Simulation summary

At the GFN1-xTB (tight binding) level, Ga<sub>5</sub>P<sub>2</sub>As<sub>3</sub> in R3m (-4.5% biaxial strain in the (0001) plane, other dimensions held) shows a ΔE vs. the undeformed cell of 50.52 meV/atom and a direction-averaged in-plane stress σ<sub>ip</sub> (positive for tension) of -8.667 GPa. According to revPBE, 2H-zinc sulfide (-1.2% biaxial strain in the (11-20) plane) has a ΔE vs. the undeformed cell of 2.752 meV/atom. At the PBE+D3 level, cubic potassium hexafluorosilicate (+1.6% uniaxial strain along [001], other dimensions held) shows a ΔE vs. the undeformed cell of -0.805 meV/atom and an axial stress under uniaxial loading (tensile positive) of 0.537 GPa. According to PET-OMat-S (machine-learned potential), La2Ni5Cu5 in Amm2 (-1.5% biaxial strain in the (001) plane) has a ΔE vs. the undeformed cell of 3.832 meV/atom and a direction-averaged in-plane stress σ<sub>ip</sub> (positive for tension) of -2.822 GPa. At the GGA-PBE level, ZnMgO<sub>2</sub> in Pmn2<sub>1</sub> (+1% uniaxial strain along [010]) shows a ΔE vs. the undeformed cell of 0.244 meV/atom and an axial stress under uniaxial loading (tensile positive) of 0.698 GPa. At the r2SCAN+D3(BJ) level, Bi<sub>2</sub>Sb<sub>4</sub>Te<sub>9</sub> in P-3m1 (-4.5% biaxial strain in the (0001) plane, other dimensions held) shows a ΔE vs. the undeformed cell of 43.93 meV/atom and a direction-averaged in-plane stress σ<sub>ip</sub> (positive for tension) of -4.985 GPa. According to PET-OMat-S+D3(BJ) (machine-learned potential), Sb8Te3Se9 in Pm (-0.5% uniaxial strain along [010]) has a ΔE vs. the undeformed cell of 0.093 meV/atom and an axial stress under uniaxial loading (tensile positive) of -0.227 GPa. At the PET-OMat-S (machine-learned potential) level, Re<sub>2</sub>YSiC in Cmcm (-1.5% uniaxial strain along [100]) shows a ΔE vs. the undeformed cell of 1.724 meV/atom and an axial stress under uniaxial loading (tensile positive) of -2.212 GPa. According to PET-OMat-S (machine-learned potential), WZr<sub>2</sub>Ge<sub>6</sub> in C222 (+4.5% shear strain between [100] and [010]) has a ΔE vs. the undeformed cell of 9.522 meV/atom and a stress in shear of 3.903 GPa. At the GGA-PBEsol level, a 2D sheet of ZnSnSSe (+2% uniaxial strain in its plane, at right angles to a shortest lattice vector, other dimensions held) shows a ΔE vs. the undeformed cell of 0.381 meV/atom and a uniaxial stress as force per unit width (positive for tension) of 0.184 N/m. According to CHGNet 0.3.0+D3(BJ) (machine-learned potential), MgZn5O6 in P3m1 (+1% biaxial strain in the (0001) plane) has a ΔE vs. the undeformed cell of 1.295 meV/atom and a direction-averaged in-plane stress σ<sub>ip</sub> (positive for tension) of 1.690 GPa. At the PET-OMat-S (machine-learned potential) level, Fe<sub>2</sub>BiTiO<sub>6</sub> in R3 (-1.5% uniaxial strain along [11-20]) shows a ΔE vs. the undeformed cell of 1.249 meV/atom and an axial stress under uniaxial loading (tensile positive) of -2.210 GPa.